First-principles data

Compound & Symmetry & Case & Method & Remark & Hole effective mass (harmonic mean over directions) [m₀] \\
\hline
C$_{10}$H$_{9}$BrClNO$_{2}$ & P2$_{1}$ & at p = 8 GPa & rVV10 & doubtful: the cell isn't fully relaxed & 2.596 \\